First-principles data

At the transition-state theory on ωB97M(2)//PBE0-D3(BJ) level, the gas-phase reaction SnH3(OH) → SnH2 + H2O (remark: not checked against measurements) shows a log10 of the high-pressure rate constant in s⁻¹ (200 °C) of -10.1, a log10 of the high-pressure rate constant in s⁻¹ (300 °C) of -6.0 and a log10 of the high-pressure rate constant in s⁻¹ (400 °C) of -3.1.
According to transition-state theory on PBE0-D3(BJ), the gas-phase reaction Ge(iPr)4 → GeH(iPr)3 + propene (remark: not checked against measurements) has a log10 of the high-pressure rate constant in s⁻¹ (200 °C) of -26.9, a log10 of the high-pressure rate constant in s⁻¹ (300 °C) of -19.6 and a log10 of the high-pressure rate constant in s⁻¹ (400 °C) of -14.5.
At the transition-state theory on r²SCAN-D4//PBE0-D3(BJ) level, the gas-phase reaction AlH3(NEtMe2) → AlH(NEtMe2) + H2 (remark: not checked against measurements) shows a log10 of the high-pressure rate constant in s⁻¹ (200 °C) of -14.5, a log10 of the high-pressure rate constant in s⁻¹ (300 °C) of -9.7 and a log10 of the high-pressure rate constant in s⁻¹ (400 °C) of -6.2.
At the transition-state theory on r²SCAN-D4//PBE0-D3(BJ) level, the gas-phase reaction Zr(NEt2)(OMe)3 → ZrH(OMe)3 + EtN=CHMe (remark: not checked against measurements; the saddle lies below the separated products) shows a log10 of the high-pressure rate constant in s⁻¹ (200 °C) of -4.1, a log10 of the high-pressure rate constant in s⁻¹ (300 °C) of -1.1 and a log10 of the high-pressure rate constant in s⁻¹ (400 °C) of 1.0.
According to transition-state theory on ωB97M-V//PBE0-D3(BJ), the gas-phase reaction SiH3(NEtMe) → SiH4 + MeN=CHMe (remark: not checked against measurements) has a log10 of the high-pressure rate constant in s⁻¹ (200 °C) of -20.3, a log10 of the high-pressure rate constant in s⁻¹ (300 °C) of -14.4 and a log10 of the high-pressure rate constant in s⁻¹ (400 °C) of -10.2.
At the transition-state theory on PBE0-D3(BJ) level, the gas-phase reaction GaH2(NEt2) → GaH3 + EtN=CHMe (remark: not checked against measurements) shows a log10 of the high-pressure rate constant in s⁻¹ (200 °C) of -2.2, a log10 of the high-pressure rate constant in s⁻¹ (300 °C) of 0.5 and a log10 of the high-pressure rate constant in s⁻¹ (400 °C) of 2.4.
According to transition-state theory on ωB97M-V//PBE0-D3(BJ), the gas-phase reaction InH2Cl → InH + HCl (remark: not checked against measurements) has a log10 of the high-pressure rate constant in s⁻¹ (200 °C) of -7.9, a log10 of the high-pressure rate constant in s⁻¹ (300 °C) of -4.2 and a log10 of the high-pressure rate constant in s⁻¹ (400 °C) of -1.5.
According to transition-state theory on CCSD(T)//PBE0-D3(BJ), the gas-phase reaction B(iPr)Cl2 → BHCl2 + propene (remark: not checked against measurements) has a log10 of the high-pressure rate constant in s⁻¹ (200 °C) of -7.3, a log10 of the high-pressure rate constant in s⁻¹ (300 °C) of -3.8 and a log10 of the high-pressure rate constant in s⁻¹ (400 °C) of -1.4.